compound & symmetry & method & magnetic moment [μB per atom] \\
\hline
Tl$_2$TiO$_3$ & Cmcm & r2SCANh & 0.00 \\